Computed values

crystal & space group & theory & convex hull distance ΔE_hull [meV atom⁻¹] & crystal binding energy relative to isolated atoms [eV atom⁻¹] & ρ_calc [g/cm3] & formation energy per atom including spin-orbit coupling [eV atom⁻¹] \\
\hline
Ca3 O12 Sn4 Sr1 & Pm, #6 & r2SCAN & 8 & 5.25 & 5.76 & -2.482 \\